Simulation summary

isolated slab with 6 metal-atom layers built from bulk P42/nmc HfO2 in the (101) orientation, Miller indices referred to a 3.6 × 3.6 × 5.2 Å cell, clean surfaces, 2 Gd substituting for Hf and 1 O vacancy per 45 Å² cell, dopants in the central layers | r2SCAN+rVV10 (remark: not checked against measurements; the doped film is only metastable) | solution energy (taking up bixbyite Gd2O3 and giving off monoclinic HfO2): -0.203 eV per Gd | magnitude of the change on doping in the vacuum-level step: 0.43 eV